Simulation summary

[hybrid DFT (HSE06)] Ti4Si3GeS4 [I-42m, no. 121]: calculated Eg = 0.00 eV
[M06-SX] AlBN2 [R3m, no. 160]: calculated Eg = 4.47 eV
[mBEEF] Sn2SSe [Cm] (remark: doubtful: the cell's symmetry or starting geometry may have kept it from a lower structure): calculated Eg = 0.00 eV
[SCAN] YScGa [P4/nmm, no. 129], on the lattice of YScSn: calculated Eg = 0.00 eV
[hybrid DFT (HSE06)] Pd5InAs [P4/mmm, no. 123]: calculated Eg = 0.00 eV
[HSE06+SOC] Y3Te2Se [P-3m1, no. 164]: calculated Eg = 0.00 eV
[hybrid DFT (HSE06)] Ca2AgAl7 [P4mm, no. 99]: calculated Eg = 0.00 eV
[PBE0-1/3] pseudocubic Si3P4 [P-43m], +1.5% biaxial strain in the (110) plane, other dimensions held: calculated Eg = 2.17 eV
[DFT (r2SCAN)] TiGeO4 [I4_1/a, no. 88]: calculated Eg = 3.08 eV
[WC] Al2ScZn [F-43m, no. 216]: calculated Eg = 0.00 eV
[mBJ] InAl2P2As [P3m1, no. 156], +3% biaxial strain in the (10-10) plane: calculated Eg = 1.17 eV
[DFT (r2SCAN)] SrRhAl6 [P4/mmm, no. 123]: calculated Eg = 0.00 eV